Crystal, Symmetry, Case, Theory, Remark, Result
gas-phase dissociative ionization e⁻ + IrCp(CO)(OH2) → IrCp(CO)⁺ + H2O + 2 e⁻, -, -, ωB97M-V//ωB97X-D3(BJ), not checked against measurements, minimum energy thermochemically required for the reaction at 0 K 7.72 eV
the gas-phase dissociation Mo(dmae)⁺ → Mo + dmae⁺ (rearranged), -, dmae: 2-dimethylaminoethoxo, ωB97M-V//ωB97X-D3(BJ), not checked against measurements, dissociation energy D_0 2.85 eV
electron-impact cracking of Mo(C2H4)(CO) gas to Mo(CO)⁺ + C2H4 + 2e⁻, -, -, ωB97M-V//ωB97X-D3(BJ), not checked against measurements; a ground state's spin is unsure, minimum energy thermochemically required for the reaction at 0 K 7.64 eV
Co at the Σ7 (111) twist grain boundary in fcc Cu, -, one solute atom per 1.16 nm², r²SCAN, not checked against measurements, "E_seg^FS (substitutional site in bulk Cu → most stable site on either fracture surface, negative = bound) 0.01 eV"
"aqueous Al(OH)F(H2O)-OAl(OH)2(H2O) + HF2⁻ reaction (Al–O cleavage, Al2O3 cluster model)", -, "plus 3 explicit H2O, etchant conc. 1 M, route beginning with attachment of the incoming group to the metal", ωB97M-V/SMD//B3LYP-D4, "this method missed its lab check; the metal has fewer neighbors than in many solids, so may react far more easily than its film; the metal may hold too few waters; ωB97M-V's barriers on metals are below measured ones; forms with a further bridge, which can be much lower, were left out", "in vacuo electronic energy contribution to the free energy of activation at 25 °C 9.2 kJ mol⁻¹; solvation contribution to the Gibbs free energy of activation (implicit solvent, 25 °C) 26.2 kJ mol⁻¹; vibrational zero-point term in the activation Gibbs energy at T = 25 °C 1.4 kJ mol⁻¹; thermal contribution to the activation enthalpy (excluding zero-point energy) at 25 °C -3.8 kJ mol⁻¹; entropic component of the activation free energy (−TΔS, 25 °C) 7.6 kJ mol⁻¹"
reaction cyclo[CH(SiCl2)CHCHCHCH]* → cyclo[CH(SiCl)CHCHCHCH]* + Cl* on Si-terminated hexagonal MoSi2(10-11), -, -, harmonic transition-state theory on RPBE//rev-vdW-DF2, -, "lg(k_fwd/s⁻¹) at 200 °C 10.8; lg(k_fwd/s⁻¹) at 300 °C 11.1; lg(k_fwd/s⁻¹) at 400 °C 11.4; log10 of the reverse rate coefficient in s⁻¹ per surface site at 300 °C, for unit coverages of the reacting species 8.4"
Ta(CH3C(CH2)CH3)(CH3)3Cl* → Ta(CH3)3Cl* + CH3C(CH2)CH3* on the Al-terminated Al3Ta(110) surface, -, -, harmonic transition-state theory on r2SCAN+rVV10//rev-vdW-DF2, the same calculation in rev-vdW-DF2 missed its lab check on barriers, "lg(k_fwd/s⁻¹) at 200 °C 9.5; lg(k_fwd/s⁻¹) at 300 °C 10.2; lg(k_fwd/s⁻¹) at 400 °C 10.7; log10 of the reverse rate coefficient in s⁻¹ per surface site at 300 °C, for unit coverages of the reacting species -2.5"
"the aqueous conversion of [WF5(H2O)] (octahedral, doublet) to [WF5(H2O)2] (pentagonal bipyramidal, doublet)", -, balanced by liquid water, PBE0-D3(BJ)/SMD//B3LYP-D4 with no outer waters, not checked against measurements, standard Gibbs energy difference (products − reactants) at 25 °C 29.3 kJ mol⁻¹
polar Pca2₁ phase of Hf0.5Zr0.5O2 with 6.25 cat.% Gd and compensating vacancies on 1.56% of O sites, -, "coherent with the (111) plane of the polar phase at +2% biaxial strain, in its own most stable orientation, one SQS supercell (Hf15Zr15Gd2O63)", r2SCAN+rVV10, not checked against measurements, smallest of the three pseudocubic lattice parameters 5.103 Å; middle pseudocubic lattice parameter 5.128 Å; longest pseudocubic lattice constant 5.309 Å
cassiterite (SnO2), -, Ni at the Sn position, r2SCAN with HSE06 band edges, this method missed its lab check on levels, "zero-phonon line energy E_ZPL for capture of a hole by the defect with charge -1 2.01 eV; lattice reorganization energy λ (h⁺ capture, initial q = -1) 0.66 eV; mean energy of the phonons coupled to hole capture by a centre of charge -1 64 meV; S (Huang–Rhys, lower bound) for h⁺ capture at q = -1 10.3; classical nonradiative hole-trapping barrier (defect charge -1 before capture) 0.70 eV; emission bandwidth at room temperature for hole capture by a center of charge -1 0.53 eV"
"amorphous multicomponent oxide with In, Ga and Zn cations in a mole ratio of 3:1:1", -, "O atom (neighbours Ga at 1.83 Å (which has 3 O), In at 2.10 Å (6 O), In at 2.21 Å (5 O); 3.01 Å from the defect) at an O vacancy (charge +1; the missing O was bonded to 2 In, 1 Ga and 1 Zn; nearest metals Ga at 1.6 Å, In at 2.2 Å, In at 2.3 Å, Zn at 2.6 Å and Ga at 3.2 Å)", HSE06 on r2SCAN geometries, not checked against measurements; a learned potential made the glass; the structure isn't a minimum in HSE06; it may ionize in a larger cell; this form is never the stable one in HSE06, ¹⁷O a_iso -45.5 MHz; ¹⁷O hyperfine principal value (smallest in magnitude) -36.8 MHz; ¹⁷O hyperfine coupling A_yy (intermediate-magnitude principal value) -37.1 MHz; largest-magnitude principal component of the oxygen-17 hyperfine interaction -62.7 MHz
clean RuAl(110) surface, -, "intact adsorbed MoO2Cl2, coverage 1.00 × 10¹⁴ cm⁻²", r2SCAN on r2SCAN+rVV10 geometries, "partly dissociated, with a bond stretched by over 18%; at best metastable, as a reacted form is lower", work function of the adsorbate-covered surface 4.92 eV
PdSe, P42/m, r2SCAN structure, GGA-PBEsol, "its Fermi surface is small, so slight doping could change this greatly; it has a gap, or nearly one, in some functional, so may be no metal", G/A (ballistic) across (001) 0.0308 ×10¹⁵ S/m²; G/A (ballistic) across (100) 0.0284 ×10¹⁵ S/m²; G/A (ballistic) across (110) 0.0287 ×10¹⁵ S/m²; G/A (ballistic) across (101) 0.0287 ×10¹⁵ S/m²; G/A (ballistic) across (111) 0.0285 ×10¹⁵ S/m²
"amorphous multicomponent oxide with In, Ga and Zn cations in a mole ratio of 2:1:3", -, "In atom (bonded to 6 O; to 5 O without the defect; 2.33 Å from the defect) at an O vacancy (charge +2; the missing O was bonded to 2 In, 1 Ga and 1 Zn; nearest metals In at 2.2 Å, Ga at 2.3 Å, In at 2.3 Å, Zn at 2.9 Å and Zn at 3.4 Å)", HSE06 on r2SCAN geometries, "such values missed their lab check, which had only other elements; a learned potential made the glass; includes a lasting rearrangement of the glass", indium-115 quadrupolar coupling C_Q 204 MHz
an adatom of Sn on free-standing monolayer 2H-MoSe2, -, -, r2SCAN+rVV10, not checked against measurements, binding energy of the free neutral atom to the sheet (positive if bound) 1.12 eV
alpha-Al2O3, R-3c, "Fe on Al's site, net spin 2 μB at charge +1 and 3 μB at charge 0, in a metastable form at charge 0", HISS, a lower electronic state was found; this method missed its lab check, (+/0) charge transition level above the VBM 2.21 eV; (+/0) charge transition level below the CBM 7.24 eV